Formula & System & Theory & Remark & Result \\
\hline
interstitial B at the metastable form of the coincidence interface of Si-terminated NiSi2(111) with N-terminated TiN(111) & areal solute density 1/0.88 nm⁻², commensurate 7:12 surface cells, θ = 10.9°, ε(TiN) = -2.8%, -2.8% & r2SCAN & not checked against measurements; an idealized interface, with no sites tried inside the TiN; the clean interface may be only metastable; the conductor would break within itself first; the fracture surfaces are metastable & free-surface segregation energy from an interstitial site in bulk NiSi2 (negative if bound) (solute on the TiN fracture surface) -6.22 eV \\
MoO$_2$Br$_2$* + H* → MoO$_2$Br* + HBr* on Mo/Si-terminated tetragonal MoSi$_2$(110) & - & harmonic transition-state theory on r2SCAN+rVV10//rev-vdW-DF2 & the same calculation in rev-vdW-DF2 missed its lab check on barriers; the saddle is mainly another motion than the bond's breaking & log10 of the forward rate constant in s⁻¹ (200 °C, per site at unit coverages) -2.6; log10 of the forward rate constant in s⁻¹ (300 °C, per site at unit coverages) 0.3; log10 of the forward rate constant in s⁻¹ (400 °C, per site at unit coverages) 2.4; log10 of the backward rate constant in s⁻¹ (300 °C, per site at unit coverages) 11.8 \\
gaseous Se(NH2)(NHtBu) & name: amido(tert-butylamido)selenium & G0W0@ωB97X-D3(BJ)//ωB97X-D3(BJ) & - & binding energy of occupied level 13 (counted from the highest, with levels of like energy grouped) 16.7 eV; binding energy of occupied level 14 (counted from the highest, with levels of like energy grouped) 18.4 eV \\
gaseous SnMe(NH2)2 & name: diamido(methyl)tin & binary-encounter-Bethe (BEB) theory on G0W0 levels//ωB97X-D3(BJ) & this method missed its lab check & peak total electron-impact ionization cross section 13.6 Å² \\
Si$_2$Cl$_6$ on Ni/Si-terminated NiSi(111) with 5.2 preadsorbed Cl atoms/nm² & slab cell with a surface area of 1.16 nm² & RPBE//rev-vdW-DF2 & the same calculation in rev-vdW-DF2 missed its lab check on clean surfaces & adsorption energy (negative if bound) 0.33 eV; change in adsorption energy from the clean surface (positive if weaker) -0.06 eV \\
amorphous In-Zn-O with In:Zn = 1:5 & O atom (neighbours Zn at 1.90 Å (which has 4 O), Zn at 2.06 Å (4 O), In at 2.15 Å (3 O), In at 2.42 Å (6 O); 2.44 Å from the defect) at an O vacancy with one H 3.5 Å away (charge -1; as H on metal; the missing O was bonded to 1 In and 3 Zn; the metals nearest to the vacant site are In at 1.6 Å, Zn at 1.9 Å, Zn at 2.6 Å, Zn at 2.6 Å and Zn at 3.0 Å) & r2SCAN ΔSCF & not checked against measurements; a learned potential made the glass; metals trap two of the electrons, and in HSE06 such forms are almost never as stable as charge +1; includes a lasting rearrangement of the glass; without the cell's charged background, about 0.2 eV higher per unit of positive charge & core-level O 1s binding-energy shift (relative to its element's mean in the defect-free film) -0.73 eV \\
amorphous In-Ga-O with In:Ga = 1:5 & Ga atom (bonded to 4 O; 3.78 Å from the defect) at an O vacancy holding one H (charge -1; as H on metal; the missing O was bonded to 1 In and 2 Ga; nearest metals Ga at 1.6 Å, In at 1.7 Å, Ga at 2.2 Å, Ga at 3.3 Å and In at 3.4 Å) & r2SCAN & such values missed their lab check; a learned potential made the glass; metals trap two of the electrons, and in HSE06 such forms are almost never as stable as charge +1; includes a lasting rearrangement of the glass & quadrupole coupling C_Q of ⁷¹Ga -19.8 MHz; field-gradient asymmetry η 0.71 \\
atomic H on the (100) facet of CoSi terminated by both Co and Si, precovered with 6.8 CH$_3$ per square nanometre & slab cell with a surface area of 1.17 nm² & RPBE//rev-vdW-DF2 & the same calculation in rev-vdW-DF2 missed its lab check on clean surfaces & formation energy (against H2(g)) -0.14 eV; change in adsorption energy from the clean surface (positive if weaker) -0.02 eV \\
polar orthorhombic (Pca21) HfO$_2$ with Ti on 12.5% of the cation sites & (111) thin film, in-plane biaxial strain -2%, one Hf$_{28}$Ti$_4$O$_{64}$ quasirandom supercell, homogeneous ferroelectric switching with the path passing through the tetragonal polymorph & r2SCAN+rVV10 & this method missed its lab check; the tetragonal structure is distorted; real films switch at far lower fields & intrinsic coercive field from the path's steepest slope (forward) 11.8 MV/cm; intrinsic coercive field from the path's steepest slope (backward) 12.8 MV/cm \\
beta-silicon nitride & C-for-Si substitution adjacent to a B-for-Si substitution, total magnetic moment 2 μB for q = +1 and 1 μB for q = 0, metastable configuration at q = 0 & HSE06 & such values missed their lab check & relaxation energy (charge +1, from the geometry of charge 0) 0.91 eV; Huang Rhys factor (charge +1, from the geometry of charge 0) 14; effective phonon energy (charge +1, along the +1/0 configuration coordinate) 56 meV; relaxation energy (charge 0, from the geometry of charge +1) 1.07 eV; Huang Rhys factor (charge 0, from the geometry of charge +1) 16; effective phonon energy (charge 0, along the +1/0 configuration coordinate) 61 meV \\
simulation model 2 of a non-crystalline SiO$_2$ layer over non-crystalline InGaZnO$_4$ & O atom (bonded to 2 Si at 1.62 to 1.64 Å and 1 In at 2.48 Å; 5.0 Å from the defect's centre; 0.5 Å into the amorphous SiO2 from the interface) at an O vacancy (charge 0; 2.9 Å into the amorphous SiO2 from the interface) in a stack & PBEsol ΔSCF on HSE06 geometries & atoms' shifts narrowly missed their lab check; one small model of the interface; includes a wider rearrangement of the stack; atoms move off their sites; the carrier is trapped on other atoms nearby; includes this model's interface dipole; not converged with the cell's size & core-level O 1s binding-energy shift (relative to the mean line inside the amorphous InGaZnO4 without the defect) 1.93 eV; initial-state part of the O 1s shift (relative to the mean line inside the amorphous InGaZnO4 without the defect) 0.53 eV \\
GaN(0001), with OH on three in four of the top Ga atoms and H$_2$O on the rest & reaction O-H* + Si2Cl6 → O-Si(SiCl3)Cl2* + HCl (first ligand exchange; SiCl3 = trichlorosilyl), in-plane supercell area 1.05 nm² & r2SCAN+rVV10 & the polar slab has an unscreened field & zero-point correction to the transition-state energy (relative to the separated reactants) 0.01 eV; zero-point correction to the reaction energy (from the separated reactants to the separated products) -0.13 eV \\